[DFT-r2SCAN] HoPt4In (space group F-43m) (remark: 4f levels left out): theoretical band-gap energy (incl. SOC) = 0.00 eV
[DFT-r2SCAN] CaSnF4 (space group P4/mmm): E(VB) − E(VB−1) = 2.88 eV
[r²SCAN+rVV10] KLiPbS2 (space group C2/m): atomic volume = 26.0 Å³/atom
[DFT-r2SCAN] alpha-TmAlB4: partial DOS of Tm 5d states at EF per eV and Tm atom = 0.27, partial DOS of Al 3p states at EF per eV and Al atom = 0.045, partial DOS of B 2p states at EF per eV and B atom = 0.080
[r²SCAN+rVV10] AgOsCl2F6 (space group Cmmm), 189Os Mössbauer effect: Os isomer shift relative to a ¹⁸⁹Ir source = 0.25 mm/s
[r²SCAN+U] TlCeSn2Br8 (space group P2/m): splitting between the top valence band and the next same-spin band = 0.14 eV, energy distance to the opposite-spin VBM = 0.14 eV
[DFT-r2SCAN] BaSrHfZrO6 (space group F-43m): Pugh's ratio B/G = 1.62, longitudinal speed of sound = 6.57 km/s, vt = 3.82 km/s, mean sound speed = 4.24 km/s, Debye temperature TD = 518 K, minimum phonon thermal conductivity = 1.3 W m-1 K-1
[DFT-r2SCAN] La3RuN (space group Pnma): n(La 5d) per atom summed over filled states = 1.9, barycentre of the filled part of the La 5d band referenced to the Fermi energy = -1.99 eV, n(La 4f) per atom summed over filled states = 0.2, barycentre of the filled part of the La 4f band referenced to the Fermi energy = -1.85 eV, n(Ru 4d) per atom summed over filled states = 7.4, barycentre of the filled part of the Ru 4d band referenced to the Fermi energy = -1.84 eV